Computed values

| formula | symmetry | system | method | remark | result |
|---|---|---|---|---|---|
| 4H-SiC | #186 | C-on-Si antisite neighboring Cl substituting for C, 4H polytype, charge +3, Cs symmetry, local vibrational mode: the 2nd highest of 4 | PBEsol at r2SCAN's lattice | may lie within the host's longitudinal optical band | harmonic wavenumber 1007 cm-1 |
| baddeleyite-type HfO2 | - | Rh substituting for Hf, net spin 2 μB at charge +1 and 1 μB at charge 0 | DD-r2SCAN | the spin is unsure; the carrier changes its orbital on the way; the host also self-traps holes; from an extrapolated curve; such barriers missed their lab check, and real ones can be far lower | classical capture barrier from the configuration-coordinate curves (hole capture at charge 0) 0.11 eV |
| decomposition of surface-bound CH3NH2 to surface-bound CH3NH and hydrogen adatom on Co(0001) | - | - | harmonic transition-state theory on RPBE//rev-vdW-DF2 | - | log10 of the forward rate constant in s⁻¹ (200 °C) 0.7; log10 of the forward rate constant in s⁻¹ (300 °C) 2.9; log10 of the forward rate constant in s⁻¹ (400 °C) 4.4; log10 of the backward rate constant in s⁻¹ (300 °C, per site at unit coverages) 3.6; log10 of the reaction probability per collision from the gas (300 °C) -11.0 |
| ZB InAs | - | Si substituting for As, charge -1, no free-carrier scattering, 1e20 defects/cm³ | PBEsol (partly with r2SCAN force constants) + T-matrix and Boltzmann transport | the same calculation in r2SCAN missed its lab check on dopants that give free carriers; the defect's scattering is probably a little low; the host's gap nearly or wholly closes in this functional | lattice thermal conductivity at 300 K (free paths limited by boundaries to 20 nm) 2.99 W/(m K); lattice thermal conductivity at 300 K (free paths limited by boundaries to 100 nm) 6.21 W/(m K); lattice thermal conductivity at 300 K (free paths limited by boundaries to 1000 nm) 11.9 W/(m K) |
| LaRh2Ge2 | I4/mmm | r2SCAN structure | PBEsol | - | ballistic conductance per area (across the (001) plane) 0.588 ×10¹⁵ S/m²; ballistic conductance per area (across the (100) plane) 0.368 ×10¹⁵ S/m²; ballistic conductance per area (across the (110) plane) 0.363 ×10¹⁵ S/m²; ballistic conductance per area (across the (101) plane) 0.421 ×10¹⁵ S/m²; ballistic conductance per area (across the (111) plane) 0.399 ×10¹⁵ S/m² |
| scandium at the coincidence-lattice interface of aluminum (111) with the titanium-terminated (111) face of TiN | - | one solute atom per 0.90 nm², matched at 13:12 surface cells, rotated by 16.1°, TiN strained by -1.7% and -1.7% | RPBE | not checked against measurements; an idealized interface, with no sites tried inside the TiN | segregation energy from a substitutional site in bulk Al (negative if bound) (most stable site) -0.27 eV |
| 2H-MoTe2 | #194 | Ru substituting for Mo | r2SCAN+rVV10 with HSE06 band edges | less sure for a partly filled d or f shell; a lower state may be missing | transition level above valence band (0/-1) 1.04 eV; transition level below conduction band (0/-1) 0.14 eV |
| reaction RuCl2* → RuCl* + Cl* on Ru/Si-terminated CsCl-type RuSi(110) | - | - | harmonic transition-state theory on rev-vdW-DF2 | this method missed its lab check on barriers | log10 of the forward rate constant in s⁻¹ (200 °C) 3.4; log10 of the forward rate constant in s⁻¹ (300 °C) 5.1; log10 of the forward rate constant in s⁻¹ (400 °C) 6.3; log10 of the backward rate constant in s⁻¹ (300 °C, per site at unit coverages) 8.9 |
| single titanium solute atom on a substitutional site 2.1 Å below the (0001) surface of ruthenium | - | - | RPBE on rescaled rev-vdW-DF2 geometries | the same calculation in rev-vdW-DF2 missed its lab check on pure metals | substitution energy (Ti taken from solid Ti, Ru returned to solid Ru) -1.45 eV; segregation energy (from the like site 4.2 Å deep, negative if this site is favored) -0.53 eV |
| adlayer of tmm on Al-terminated RuAl(100) | - | 1.07 nm² cell, tmm: trimethylenemethane | optB88-vdW//rev-vdW-DF2 | not checked against measurements; a forced packing, past saturation | mean formation energy per adsorbate (4.7 per nm², against CH4(g) and H2(g)) 3.66 eV; mean formation energy per adsorbate (5.6 per nm², against CH4(g) and H2(g)) 4.36 eV |
| alpha-Al2O3 | #167 | Cl substituting for O neighboring N substituting for O, charge +2, atom: N with 1 Cl at 1.80 Å and 4 Al at 1.98 to 2.23 Å, part of the defect | HSE06 ΔSCF on r2SCAN geometries | such values missed their lab check; less sure, as charge may have moved towards the hole | core-level N 1s binding-energy shift (relative to N on O's site at charge -1) 5.71 eV |
| CsCl-type NiBe | - | r2SCAN structure | r²SCAN | the lattice has imaginary phonons at 295 K in one or more functionals | ballistic conductance per area (across the (001) plane) 0.997 ×10¹⁵ S/m²; ballistic conductance per area (across the (110) plane) 0.964 ×10¹⁵ S/m²; ballistic conductance per area (across the (111) plane) 0.993 ×10¹⁵ S/m² |
| the gas-phase reaction CoCl2 + H2 → CoHCl + HCl | - | - | PBE0-D3(BJ) | not checked against measurements | reaction enthalpy at 298 K 142.1 kJ/mol; reaction entropy at 298 K and 1 bar 28 J/(mol K) |
| SrTiO3 (perovskite, 4 f.u.) with 1 In-for-Ti and 1 Ta-for-Ti substitutions | - | lowest arrangement found, stress-free, space group P1, pseudocubic axes a ≤ b ≤ c | r2SCAN+rVV10 | not checked against measurements; omits the quantum motion that keeps real SrTiO3 non-polar; includes local shifts around the defects | mean polar displacement of Ti along a 0.079 Å; mean polar displacement of Ti along b 0.079 Å; mean polar displacement of Ti along c 0.007 Å |
| splitting of surface-bound SiCl3N(CH3)2 into surface-bound N(CH3)2 and SiCl3 on the Si-terminated (210) face of TiSi (b shortest, a longest) | - | - | harmonic transition-state theory on RPBE//rev-vdW-DF2 | only an estimate, as no saddle converged; the reactant is unbound in this method, so this means little | log10 of the forward rate constant in s⁻¹ (200 °C) -1.0; log10 of the forward rate constant in s⁻¹ (300 °C) 1.2; log10 of the forward rate constant in s⁻¹ (400 °C) 2.8 |
| Ga on N's site in free-standing monolayer h-BN | - | - | r2SCAN+rVV10 | the conduction band edge is a weakly bound state; such values missed their lab check | transition level below conduction band (+1/0) 4.13 eV; transition level below conduction band (0/-1) 1.30 eV |
| single interstitial Ru atom in a-SiBCN:H with 8% H | - | charge 0, mean over cells' lowest sites | r²SCAN | this method missed its lab check; the glass is a bond-switching model; the guest binds to a flaw of the glass in some cells | distance from Ru to its nearest atom 2.02 Å |
| F-atom loss on electron ionization of gaseous TiF(OH) (products: Ti(OH)⁺ + F + 2 e⁻) | - | - | B2GP-PLYP-D3(BJ)//ωB97X-D3(BJ) | not checked against measurements | thermochemical threshold energy at 0 K 13.08 eV |
| a-InGaZnO4 (low density, 5.53 g/cc) | - | Zn atom (bonded to 4 O; 3.30 Å from the defect) at an O vacancy (charge +2; the missing O was bonded to 1 In, 1 Ga and 1 Zn; nearest metals Ga at 1.8 Å, Zn at 1.8 Å, In at 2.2 Å, Zn at 2.8 Å and Zn at 3.3 Å) | HSE06 on r2SCAN geometries | such values missed their lab check; a learned potential made the glass | quadrupole coupling C_Q of ⁶⁷Zn -23.9 MHz |
| hydroxylated m-ZrO2(-111), bridging OH coverage 4.5 nm⁻² | - | reaction C2H3O2* + H2O → AcOH + OH* at a full inhibitor layer of acetic acid (bound by AcOH + OH* → C2H3O2* + H2O; 4.5 per nm²), 1.33 nm² cell, gas at 10 Pa | transition-state theory on optB88-vdW//r2SCAN+rVV10 | r2SCAN+rVV10 missed its lab check on layers' densities and losses; a higher saddle may lie on the way; the loss may only thin the layer; the saddle may be that of another motion | log10 of the net rate per site in s⁻¹, ignoring competing reactions (150 °C) -7.4; log10 of the net rate per site in s⁻¹, ignoring competing reactions (250 °C) -3.9; log10 of the net rate per site in s⁻¹, ignoring competing reactions (350 °C) -2.2; log10 of the net rate per site in s⁻¹, ignoring competing reactions (450 °C) -1.4 |
| gas-phase reaction MoHF5 → MoF4 + HF | - | - | CCSD(T)//PBE0-D3(BJ) | not checked against measurements | reaction enthalpy at 298 K -59.5 kJ/mol |
| bixbyite In2O3 | Ia-3 | Mg on In's site next to a vacancy of In, charge 0, spin 1, on the In site with 6 O at a mean 2.18 Å and the In site with 6 O at a mean 2.19 Å, about C1 symmetry | DD-PBE0 on HSE06 geometries | - | net spin on all the In atoms 0.00 electrons; net spin on all the Mg atoms 0.00 electrons; net spin on all the O atoms 2.00 electrons |
| reaction SiH* → H* + Si* on Si-terminated ZrSi2(021) (axes c < a < b) | - | - | harmonic transition-state theory on RPBE//rev-vdW-DF2 | - | log10 of the forward rate constant in s⁻¹ (200 °C) 8.1; log10 of the forward rate constant in s⁻¹ (300 °C) 8.9; log10 of the forward rate constant in s⁻¹ (400 °C) 9.6; log10 of the backward rate constant in s⁻¹ (300 °C, per site at unit coverages) 7.3 |
| gas-phase reaction Te(OEt)2 → Te(OH)(OEt) + C2H4 | - | - | r2SCAN-D4//PBE0-D3(BJ) | not checked against measurements | activation enthalpy at 298 K (one step) 217.8 kJ/mol |
| OH-terminated α-cristobalite SiO2(101) bearing 4.9 single Si–OH groups per square nanometer | - | Hf atom (in Cl3H2HfO3Sn; bonded to 2 O and 3 Cl) of the adsorbed product of the step Sn-O-H* + HfCl4 → Sn-O-HfCl3* + HCl (earlier: SnCl4 binds at O-H and loses Cl as HCl, then H2O replaces the grafted group's Cl with OH, releasing HCl (three times)), coverage 0.61 per nm² | HSE06 ΔSCF on r2SCAN+rVV10 geometries | not checked against measurements; the product may have lower forms; less sure for a transition metal in a compound | core-level Hf 4f7/2 binding-energy shift (relative to Hf bonded to 4 Cl in gaseous HfCl4) -1.16 eV |
| Si substituting for Co at the Σ5 (310)[001] symmetric tilt grain boundary in fluorite CoSi2 | - | 1.12 solute atoms per nm² | r2SCAN + Landauer transport | this method missed its lab check on pure metals' clean boundaries; a lower structure may exist; may not be converged | specific resistance added to the clean boundary's 0.34 fΩ m²; specific resistance 2.70 fΩ m²; mean electron reflection probability 68.2 %; Landauer conductance per area 0.2531 ×10¹⁵ S/m² |
| Cu(111) (clean surface) | - | reaction HfCl4 → HfCl3* + Cl* at a full inhibitor layer of 1,2,4-triazole (bound by triazole → C2H2N3* + ½ H2; 5.4 per nm²), less one molecule per cell,, 1.48 nm² cell, gas at 10 Pa | transition-state theory on optB88-vdW//r2SCAN+rVV10 | not checked against measurements; the inhibitors move aside, over an unknown barrier; with estimated vibrations | Arrhenius activation energy of the reaction from the adsorbed state (250 °C) 0.22 eV; log10 of the rate constant of the reaction from the adsorbed state in s⁻¹ (250 °C) 11.0; log10 of the reverse rate constant in s⁻¹ (250 °C) 11.5; log10 of the forward rate per site in s⁻¹, ignoring the reverse reaction (250 °C) 4.1 |
| an NbOI2-type monolayer of NbOI2 | - | at -4% biaxial strain, relaxed from a polar start | LDA | the same calculation in r2SCAN+rVV10 missed its lab check; it has no polar well | polar displacement of the metals along the metal-oxygen chain axis 0.000 Å |
| single Cu atom on freestanding GaSe monolayer with one Se vacancy in the top Se layer | - | - | HSE06+rVV10 on r2SCAN+rVV10 geometries | not checked against measurements; leaving the opening costs more | barrier to pass through the sheet from its deepest site 1.44 eV |
| ceria (CeO2) | #225 | W substituting for Ce | r2SCAN with HSE06 band edges + a polaron self-interaction correction | such peaks were too low in GaN | emission peak if radiative (hole capture at charge +1) 2.65 eV |
| amorphous TiO2 with 4.1 OH per nm² | - | reaction C4H12NOSi* + H2O → C4H13NOSi + OH* at a full inhibitor layer of bis(dimethylamino)dimethylsilane (bound by SiMe2(NMe2)2 + H* → SiC4H12N* + C2H7N; 2.0 per nm²), 1.46 nm² cell, gas at 10 Pa | transition-state theory on rev-vdW-DF2//r2SCAN+rVV10 | r2SCAN+rVV10 missed its lab check on layers' densities and losses; one patch of a glass that a learned potential made | Arrhenius activation energy of desorption of the gaseous product (250 °C) 1.21 eV; log10 of the rate constant of desorption of the gaseous product in s⁻¹ (250 °C) 8.9 |
| W-for-Al substitution at the Σ5 (310)[001] symmetric tilt grain boundary in RhAl of CsCl type | - | substituting on the most compressed Al site, one solute atom per 0.84 nm² | r²SCAN | not checked against measurements | segregation energy from a substitutional site in bulk RhAl (negative if bound) -1.01 eV |